Calculated properties

LAK on r²SCAN geometries gives a Zn atom (bonded to 3 O at 1.83 to 1.94 Å) in amorphous phase of In-Ga-Zn-O with 2:3:1 cation stoichiometry (defect-free quenched configuration #6) (remark: such values missed their lab check; a learned potential made the glass) a ⁶⁷Zn quadrupolar coupling constant C_Q of 58.1 MHz.
DFT-HSE06 predicts that Sb-site Ir (Ir_{Sb}) in stibnite Sb2S3 (4c site, 5-fold coordinated by sulfur, average site–S distance 2.70 Å) (remark: this charge state isn't settled) has a nearest-neighbour distance dNN of Ir (neighbour: S), charge -4 of 2.33 Å and a magnitude of the Ir displacement from its lattice site for defect charge -4 of 0.43 Å.
DFT-r2SCAN predicts that Si (#194) (hexagonal-diamond structure, in tension along [0001], other stresses relaxed) (remark: on a coarse k-mesh that may miss the band edges) has a bandgap at the r2SCAN peak stress of 0.00 eV.
DFT-r2SCAN gives an O atom (bonded to 2 In and 1 Ga; to 3 In and 1 Ga without the defect; 3.14 Å from the defect) at an O vacancy holding one H (charge -1; as H on metal; the missing O was bonded to 4 In; nearest metals In at 1.9 Å, In at 2.1 Å, In at 2.4 Å, In at 2.9 Å and Ga at 3.5 Å) in amorphous In-Ga-Zn oxide (In:Ga:Zn = 3:2:1) (remark: not checked against measurements; a learned potential made the glass; it may ionize in a larger cell; metals trap two of the electrons, and in HSE06 such forms are almost never as stable as charge +1; without the cell's charged background, about 0.2 eV higher per unit of positive charge; with the core hole its sign may differ) an initial-state O 1s core-level binding energy shift relative to the O average in the defect-free film of -0.49 eV and an initial-state oxygen 1s core-electron binding energy minus that of the same atom without the defect of -0.06 eV.
optB88-vdW//rev-vdW-DF2 predicts that the reaction HfH(NH2)CpCl2* → HfH(NH2)CpCl* + Cl* on Hf/N-terminated HfN(100) (remark: this method puts whole depositions too far uphill) has a reaction energy with each species adsorbed separately of -0.36 eV.
LAK on r²SCAN geometries gives an O atom (bonded to 2 Ga and 1 Zn; 3.95 Å from the defect) at an O vacancy holding one H (charge +1; as H on metal; the missing O was bonded to 2 Ga and 1 Zn; nearest metals Ga at 1.7 Å, Zn at 2.1 Å, Ga at 2.4 Å, Zn at 3.5 Å and Zn at 3.6 Å) in amorphous In-Ga-Zn oxide (In:Ga:Zn = 1:1:2) (remark: such values missed their lab check; a learned potential made the glass) a ¹⁷O NMR quadrupolar coupling parameter C_Q of 5.33 MHz.
DFT-r2SCAN gives a Si dangling bond (backed by three N) with added S near the interface of SiO2 on Si3N4 (6.8 Å into the amorphous Si3N4 from interface 1) (remark: one site in one model; one charge is only metastable; the glass itself may hold the carrier; a lower structure may be missing; the passivant also bonds to other atoms; its rebonding leaves an atom further out short of a bond; the same calculation in HSE06 missed its lab check) a defect level (+2/+1) above EV of a-Si3N4 of -0.72 eV.
PBEsol on HSE06 geometries gives O-site F next to O-site N (F_{O}–N_{O}) in monoclinic ZrO2 (#14) (charge +1, spin 1/2, on the O site with 3 Zr at a mean 2.09 Å and the O site with 3 Zr at a mean 2.09 Å, about C1 symmetry, nucleus: Zr with 5 O at 2.04 to 2.23 Å, 1 F at 2.20 Å and 1 N at 2.20 Å, 2.2 Å from the atom with the most spin) (remark: this charge is never the stable one; the isotropic part is numerically unsure by about 3 MHz; the isotropic part lacks core polarization) an a_iso(⁹¹Zr) of 8.43 MHz.
r²SCAN ΔSCF on r²SCAN+rVV10 geometries gives a Cl atom (bonded to Si, and to 2 Hf of the surface; one of 2 alike) of intact adsorbed Si2Cl6 on pristine monoclinic HfO2(001) (adsorption density 0.95 nm⁻²) (remark: its lab check passed, but had no case like this; the surface is metastable, as it has a lower form; at best metastable, as a reacted form is lower) a Cl 2p3/2 core ionization energy (relative to the vacuum level of the surface with no adsorbate, calibrated using one experimental peak) of 204.72 eV.
rev-vdW-DF2 predicts that a 5-atom Rh cluster on bare hexagonal La2O3(0001) (lowest form found, unreacted with the surface) (remark: the same calculation in r2SCAN+rVV10 missed its lab check) has a cluster binding energy per atom vs. separated adatoms on the surface (positive = bound) of 1.42 eV, a reaction energy for cluster(N) → cluster(N−1) + isolated adatom, all adsorbed of 2.20 eV, a formation energy per metal atom (reference: bulk metal) of 2.02 eV, an average energy per atom needed to remove all atoms of the cluster from the surface to vacuum as free atoms of 4.09 eV and a dissociation energy into adsorbed 3-atom and 2-atom clusters of 3.49 eV.
DFT-HSE06 predicts that Si-site Zr next to interstitial H (Zr_{Si}–H_{i}) in alpha-quartz SiO2 (total spin moment of 1 μB in the 0 charge state and 0 μB in the -1 charge state, with a metastable structure in the -1 charge state) (remark: one charge is never the lowest (negative U); such energies were too low in their lab check) has an E_abs for electron photoemission to the conduction band from q = -1 (vertical) of 5.34 eV and a vertical emission energy for radiative hole capture at charge state -1 of 2.48 eV.
rev-vdW-DF2 gives AlH(CH3)2 adsorbed on Al-terminated RuAl(100) precovered with 1.9 dmbd per nm² (1.61 nm² cell, dmbd: 2,3-dimethylbutadiene) a q_Bader(ads) of -0.31 e, an adsorption-induced work function shift Δφ of 0.07 eV and an upper end of the adsorbate's harmonic vibrational spectrum of 2986 cm-1.
optB88-vdW//rev-vdW-DF2 gives HBr on Al3Ti(110) with Al termination and an Br precoverage of 8.6 per nm² (supercell area of 1.4 nm²) (remark: the same calculation in rev-vdW-DF2 missed its lab check on clean surfaces; the surface itself rearranges; the layer rearranges into a lower form than its reference; the layer has a lower arrangement that the search missed; may include a further rebuilding of the surface) an E_ads (negative if bound) of -0.29 eV and a change in adsorbate binding energy from the clean surface (positive = weakened, negative = strengthened) of 0.02 eV.
RPBE//rev-vdW-DF2 gives the reaction Al(dmap)Cl2* → AlCl2* + dmap* on Al/Cu-terminated η2-CuAl(001) (axes b < c < a) (dmap: 1-dimethylamino-2-propoxide) (remark: the surface itself rearranges; DFT didn't follow the whole path) a reaction barrier measured from the adsorbed reactant of 0.91 eV and a TS energy vs. gas-phase reactant of 0.50 eV.
DFT-HSE06 predicts that Si-site Ni (Ni_{Si}) in Si2CN4 (#41) (Δμi = 0 for all elements, relative to the elemental phases) (remark: a hybrid suits this metal reservoir poorly; not checked against measurements) has a defect formation energy at mid-gap of 4.25 eV, an equilibrium charge state for a mid-gap Fermi level of -2 e, a ΔEf(q = +1) with the Fermi energy at the VBM of 6.31 eV, a ΔEf(q = 0) with the Fermi energy at the VBM of 6.64 eV, a ΔEf(q = -1) with the Fermi energy at the VBM of 7.50 eV and a ΔEf(q = -2) with the Fermi energy at the VBM of 10.03 eV.
DFT-r2SCAN predicts that an H atom (neighbours Zn at 1.69 Å (which has 2 O), In at 1.84 Å (4 O); nearest O at 2.78 and 2.79 Å) at an O vacancy holding one H (charge 0; as H on metal; the missing O was bonded to 2 In and 1 Zn; nearest metals Zn at 1.8 Å, In at 2.2 Å, In at 2.3 Å, Zn at 2.9 Å and Ga at 3.5 Å) in amorphous phase of In-Ga-Zn-O with 2:1:2 cation stoichiometry (remark: a learned potential made the glass; it may ionize in a larger cell; this form is never the stable one in HSE06) has an atomic s spin population ρs in the PAW sphere of 0.010 electrons.